First-principles data

formula & space group & method & remark & formation energy referenced to the Cm phases of Sn$_2$Si$_3$ and C$_2$Si$_3$ [meV per atom] \\
\hline
SnCSi3 & Cm & TM & doubtful: it includes the strain energy of another functional's geometry & -4.676 \\